Computed values

CuAl2 (space group No. 140), Ca substituting for Cu (Ca_Cu), rich limits set by the pure elements or spontaneous vacancies, ignoring other compounds
functional: r2SCAN
remark: not checked against measurements
solution energy of Ca under Cu-rich conditions, relative to bulk Ca: 3.28 eV
solution energy of Ca under Al-rich conditions, relative to bulk Ca: 2.79 eV

stibnite Sb2S3 (space group No. 62), Ca substituting for Sb (Ca_Sb), on the 4c site with 6 S neighbours at a mean 2.84 Å
functional: r2SCAN+rVV10
QTAIM charge of the Ca atom with the defect in the +1 charge state: 1.53 e
QTAIM charge of the Ca atom with the defect in the -1 charge state: 1.53 e

one Br atom on free-standing graphene with a divacancy whose 4 rim atoms are replaced by N and O in turn, at the transition state for passing through
functional: HSE06-D3(BJ) on r2SCAN+rVV10 geometries
remark: bonds of the sheet break open
total magnetic moment: 1 μB

Ga substituting for Si near the Si3N4/Al0.25Ga0.75N interfaces on both polar faces, 2.8 Å into the amorphous Si3N4 from interface 2, the N face, (000-1), of Al0.25Ga0.75N against Si3N4, at a site bonded to 4 N
functional: HSE06
remark: one site in one model; involves a charge at which the stack's own anions bond to each other; not converged with the cell's size; this method missed its lab check; includes rebonding
configuration-coordinate difference ΔQ between the +1 and -1 charge states: 6.6 amu^½ Å

gaseous Mo(vinyl)F5, name: pentafluoro(vinyl)molybdenum
functional: binary-encounter-Bethe (BEB) theory on G0W0 levels//ωB97X-D3(BJ)
remark: not checked against measurements
⟨σ_ion v⟩ for Maxwellian electrons at kT_e = 2 eV: 1e-16 m³/s
⟨σ_ion v⟩ for Maxwellian electrons at kT_e = 3 eV: 1.2e-15 m³/s
⟨σ_ion v⟩ for Maxwellian electrons at kT_e = 5 eV: 1.1e-14 m³/s
⟨σ_ion v⟩ for Maxwellian electrons at kT_e = 10 eV: 7.3e-14 m³/s

tetragonal SrTiO3 (space group I4/mcm), Os on Ti's site, charge +3, spin 1/2, about C1 symmetry, nucleus: Ti with 6 O at 1.86 to 2.11 Å, 4.0 Å from the atom with the most spin, mean of 2 alike
functional: HSE06
remark: not checked against measurements; some of the distortion may be the host's own
C_Q(⁴⁷Ti): 21.3 MHz
η: 0.28

alpha-quartz GeO2 (space group P3121), Gd on Ge's site
functional: HSE06
remark: the carriers may be the host's own; a charge may not be stable; the host's gap may be too narrow; not checked against measurements; 4f levels left out
trap level E_t − E_v (+2/+3): 0.66 eV
trap depth E_c − E_t (+2/+3): 4.92 eV

MgAl2O4 (space group Fd-3m), spinel structure, in shear on (111) along [1-10], other stresses relaxed
functional: r2SCAN
remark: past the first instability in r2SCAN
strain perpendicular to the slip plane at a shear strain of 28%: -0.2 %
strain perpendicular to the slip plane at a shear strain of 31.5%: -0.1 %
strain perpendicular to the slip plane at a shear strain of 35%: 0.3 %
strain perpendicular to the slip plane at a shear strain of 38.5%: 0.9 %
strain perpendicular to the slip plane at a shear strain of 42%: 1.6 %
strain perpendicular to the slip plane at a shear strain of 43.8%: 2.1 %

Ni2Si (space group No. 62), Co2Si-type structure, axes b < a < c, in shear on (010) along [001], other stresses relaxed
functional: r2SCAN
bond length d of the most stretched Ni–Ni pair at a shear strain of 0%: 2.688 angstrom
bond length d of the most stretched Ni–Ni pair at a shear strain of 1.4%: 2.711 angstrom
bond length d of the most stretched Ni–Ni pair at a shear strain of 3.5%: 2.754 angstrom
bond length d of the most stretched Ni–Ni pair at a shear strain of 7%: 2.836 angstrom
bond length d of the most stretched Ni–Ni pair at a shear strain of 10.5%: 2.953 angstrom
bond length d of the most stretched Ni–Ni pair at a shear strain of 14%: 3.088 angstrom

ZnSe (F-43m) with Ga on 3.12% of the Zn sites (6.9×10²⁰ cm⁻³), periodic array of neutral dopants, at the undoped r2SCAN lattice, no spin-orbit coupling
functional: TASK on r2SCAN geometries
remark: not checked against measurements; its carriers are neither clearly free nor bound
computed centre of gravity of the majority-spin impurity band in the band gap above the top of the valence band: 2.45 eV
computed E_min − E_VBM for the majority-spin impurity band in the gap: 2.16 eV
computed in-gap impurity band (IB) upper edge for majority spin (VBM = 0): 2.51 eV
occupied fraction of the impurity-derived majority-spin gap states: 100 %
weight of the majority-spin in-gap impurity states on the Ga site: 37 %
degree of localisation of the majority-spin in-gap impurity band on the atoms neighbouring Ga: 46 %

amorphous indium-gallium oxide (1:2 In:Ga), Ga atom (bonded to 4 O; 3.99 Å from the defect) at an O vacancy holding one H (charge -1; as H on metal; the missing O was bonded to 1 In and 3 Ga; nearest metals Ga at 1.7 Å, Ga at 1.9 Å, Ga at 2.2 Å, In at 2.5 Å and Ga at 3.4 Å)
functional: LAK on r2SCAN geometries
remark: such values missed their lab check; a learned potential made the glass; it may ionize in a larger cell; metals trap two of the electrons, and in HSE06 such forms are almost never as stable as charge +1
gallium-71 quadrupolar coupling C_Q: -21.9 MHz

unsupported w-AlN(0001) film (P6_3mc, 7 cation layers), 2×2 cell, with 3 × (OH⁻ added on the positive face and H⁺ added on the negative face), doped with 1 Sc for Al per 33 Å² cell, dopants in the outermost cation layer at the polarization's negative face
functional: PBEsol on r2SCAN+rVV10 geometries
remark: not checked against measurements
solution energy (taking up rock-salt ScN and giving off wurtzite AlN): 1.536 eV per Sc

Ga at the As site near the In0.5Ga0.5As(110) interface with Al2O3 on top, 5.1 Å into the In0.5Ga0.5As from interface 1, the upper (110) face of In0.5Ga0.5As against Al2O3, at a site bonded to 2 Ga + 2 In
functional: HSE06
remark: one site in one model
net spin moment, q = -2: 0.00 μB
minimum bond length at the Ga atom (Ga–Ga bond), charge state -2: 2.383 angstrom
net atomic charge on the Ga atom from IAO population analysis, charge state -2: -0.46 e

NF3 on pristine rutile-type SnO2(110), coverage 0.78 per nm², reacted: split into NO (with O from the surface, unbound) and 3 × F (on Sn), 3 F-N bonds opened
functional: RPBE-D3//r2SCAN+rVV10
remark: not checked against measurements; depends on the slab's thickness; other products may be lower
energy of reactive adsorption from the gas phase, negative for exothermic adsorption: -5.69 eV

amorphous In2O3, O atom (bonded to 4 In at 2.13 to 2.46 Å), defect-free, quenched sample 7
functional: r2SCAN
remark: such values missed their lab check; a learned potential made the glass; the sign means little, as η is near 1
nuclear quadrupole coupling constant C_Q of ¹⁷O: -2.15 MHz
quadrupole asymmetry parameter η: 0.93

HfZrO4 (space group No. 7), Y substituting for Zr (Y_Zr), polar orthorhombic phase, Hf and Zr in alternate (001) planes, charge +1, spin 1, about C1 symmetry, nucleus: O with 1 Zr at 2.13 Å, 1 Hf at 2.19 Å and 1 Y at 2.38 Å, with the most spin
functional: HSE06
remark: a lower, rearranged state exists
isotropic hyperfine interaction with the oxygen-17 nucleus: -22.6 MHz
uniaxial hyperfine constant b of the oxygen-17 nucleus (A∥ = a + 2b): -60.0 MHz
quadrupolar coupling constant χ of oxygen-17: -13.8 MHz
η: 0.18
∫(ρ↑ − ρ↓) dV over the atom's Voronoi cell: 0.798 electrons
site-projected net spin of s character (PAW sphere): 0.012 electrons